Simulation summary

antiferroelectric KCN
functional: HSE
average volume per atom: 23 A^3/atom

BiSbSTe₂ [No. 8], uniaxial strain ∥ [010]: +1%
functional: RS-DDH
calculated direct band gap: 0.572 eV